First-principles data

compound; functional; remark; formation energy [eV/atom]
amorphous Si85Sc10Y5 oxide; DFT-r2SCAN; a learned potential made the glass; -3.008
a-As₀.₃₈Se₀.₂₈₄Ge₀.₂₂Te₀.₁₁₆; r2SCAN+D3; a learned potential made the glass; -0.005